## LaAuSb [P6_3/mmc, no. 194]
r²SCAN results
density: 9.32 g/cm³
energy above competing phases: 1 meV/atom
states at Fermi level: 0.04 per eV per atom